First-principles data

With revPBE+D3, we obtain for a nanosheet of InSbSTe2 (R3m, no. 160) (1 monolayer) (remark: doubtful) an electron affinity of 5.11 eV.

Calculations on C_B (site 2 of 2) in scandium niobium boride ScNbB4 (Pmmm, no. 47) (1/16 substitution) with GGA-PBEsol yield a N(E) within ~0.4 eV of E_F of 0.168 states/eV per atom.

Calculations on the (010) surface of SnGe2N4 (P21/m) (8.0 Å film) with PBEsol+D3(BJ) yield an IP of 5.79 eV.

Calculations on neutral V_Si (site 3 of 3) in ZrSi5C6 (R3, no. 146) (relative to the pure elements, supercell of 24 atoms) with GGA-PBEsol (remark: doubtful: it includes the strain energy of another functional's geometry) yield an energy of formation of 7.83 eV.

With GGA-PBE, we obtain for neutral Nb_Ti (site 2 of 3) in titanium niobium boride Ti3NbB4 (Pm, no. 6) (biaxial ε_∥ = -2.4%, (010) plane in the ordered lattice's basis, cell size 32 atoms) a N(E) within ~0.4 eV of E_F of 0.451 states/eV per atom.

Calculations on a (110)-oriented zircon lutetium orthovanadate surface (9.9 Å thick film) with GGA-PBEsol yield an IP of 7.71 eV.

Calculations on ordered Sn0.5Ge0.5O2 (Cmmm, no. 65) with GGA-PBE yield a calculated smallest valence-to-conduction band gap at the same k-point of 0.811 eV.

Calculations on half-Heusler HfPtGe (F-43m, no. 216) with AM05 yield a calculated E_gap of 1.18 eV.

Calculations on the (100) surface of rutile GeO2 (P42/mnm) (4.4 Å film) with HSE06@PBE yield an IP of 9.98 eV.

With PBE+D3(BJ), we obtain for ordered In0.4Al0.6As (C2, no. 5) (remark: doubtful: it includes the strain energy of another functional's geometry) a formation energy of -0.32 eV/atom.

Calculations on a nanosheet of CdI2-type ferrous iodide (1 monolayer) with r²SCAN+rVV10 (remark: not the ground state) yield a magnetic moment per atom of 1.33 μB per atom.

Calculations on a (110)-oriented NiCuSe2S2 surface (P2/m, no. 10) (8.7 Å thick film) with GGA-PBEsol yield a N(E) within ~0.2 eV of E_F of 0.585 states/eV per atom.

Calculations on the Mg-Ag-In compound Mg6AgIn (P4/mmm, no. 123) with optB88-vdW yield a N(E) within ~0.4 eV of E_F of 0.407 states/eV per atom.

Calculations on GaAl2As2Sb (P3m1) with GGA-PBEsol yield an a-axis length of 4.129 Å and a lattice constant c of 10.12 Å.

Calculations on Hf2NbCN2 (Pmm2, no. 25) with PET-OMat-S (machine-learned potential) yield a Hill shear modulus of 148.5 GPa, an isotropic Young's modulus in the Voigt–Reuss–Hill (VRH) scheme of 372.5 GPa and a Voigt-Reuss-Hill Poisson ratio ν_VRH of 0.254.

Calculations on a (11-20)-oriented ordered Ta0.5Nb0.5C surface (R-3m, no. 166) (7.9 Å thick film) with GGA-PBEsol yield a N(E) within ~0.2 eV of E_F of 0.487 states/eV per atom.

With GGA-PBEsol, we obtain for Zn6Se3TeS2 (P2) an effective mass of electrons of 0.09 m0.

With Tersoff (force field), we obtain for a (11-20)-oriented CSi2 surface (P3m1, no. 156) (9.6 Å thick film) an E_surf of 1.34 J/m^2.

Calculations on Cd2ZnSTe2 (P3m1) with HSE06@PBE yield a calculated E_gap of 1.02 eV.

Calculations on ordered KBr0.25Cl0.75 (Pm-3m, no. 221) with r²SCAN yield an average volume per atom of 32.5 A^3/atom.

With GGA-PBEsol, we obtain for B6N3AsP2 (P31m, no. 157) a formation energy of -0.20 eV/atom.

Calculations on Sn_In (3-fold site) in In2NAs (R3m, no. 160) (1/14 substitution) with GGA-PBEsol yield a N(E) within ~0.4 eV of E_F of 0.205 states/eV per atom.

Calculations on a (110)-oriented L10 PdAu surface (8.0 Å thick film) with r²SCAN (remark: doubtful: it includes the strain energy of another functional's geometry) yield an E_surf of 1.41 J/m^2.

With GGA-PBE, we obtain for PdCuSi2Ge2 (R3m, no. 160) (remark: doubtful: the cell and its end members may not have kept one structure) a mixing energy relative to PdCuSi4 and PdCuGe4 in the R-3m structure of 26.03 meV atom⁻¹.